Q: What does r²SCAN give for GaN:In (P63mc, [In] = 2.7×10²¹ cm⁻³, 6.25% of Ga sites) (non-SOC calculation, ordered array of neutral impurities, host at its undoped r2SCAN lattice constants) (remark: not checked against measurements)?
A: The free carriers per dopant in the host bands is 0.00.

Task: estimate the TASK on r2SCAN+rVV10 geometries result for 2H-WSe₂ (space group P63/mmc) with O replacing 1% of the Se atoms (3.2×10²⁰ cm⁻³) (layered crystal in bulk form, neutral dopant superlattice, r2SCAN+rVV10 cell parameters of the undoped host, SOC excluded) (remark: not checked against measurements).
Answer: free carriers per dopant in the host bands 0.00

Q: What does LAK on r2SCAN geometries give for Zn2SnO4 (P4122) with Hf on 6.25% of the Sn sites (7.7×10²⁰ cm⁻³) (periodic array of neutral dopants, at the undoped r2SCAN lattice, no spin-orbit coupling) (remark: not checked against measurements)?
A: The free carriers per dopant in the host bands is 0.00.